First-principles data

Task: estimate the HSE06 result for YLu₃Ni₄Sb₄ [P4̄3m] (remark: doubtful: it includes the strain energy of another functional's geometry).
Answer: energy of mixing from YNiSb and LuNiSb in the F-43m structure 1.429 meV/atom